Computed values

[BSE on r2SCAN] rhombohedral SiPF7 [R3m]: P K-edge linear dichroism = 1.88 Mb, energy of the first P K-edge peak below the conduction band minimum (BSE) = 7.0 eV